{"formula": "MoW3S8", "sg": "R3m", "case": "-1.5% biaxial strain in the (0001) plane", "xc": "PBE+D3(BJ)", "remark": "without LO-TO splitting", "highest phonon wavenumber at q = 0 (without LO–TO splitting) [cm-1]": 451}
{"formula": "cubic In₆IrGe₂O₈", "sg": "#225", "xc": "SevenNet-0 (machine-learned potential)", "mean atomic volume [Å3/atom]": 16.0}
{"formula": "ordered MoSeTe₀.₅S₀.₅", "case": "2D slab, biaxially strained in plane by +1.5%", "xc": "PBE", "remark": "without LO-TO splitting", "highest phonon wavenumber at q = 0 (without LO–TO splitting) [cm-1]": 327}
{"formula": "In4P3As", "sg": "Cm", "case": "+0.5% biaxial strain in the (001) plane", "xc": "PBEsol", "directional harmonic mean hole mass ⟨1/mh*⟩⁻¹ [m_e]": 0.085, "energy relative to the unstrained structure [meV per atom]": 0.417, "average in-plane stress (tensile positive) [GPa]": 0.520}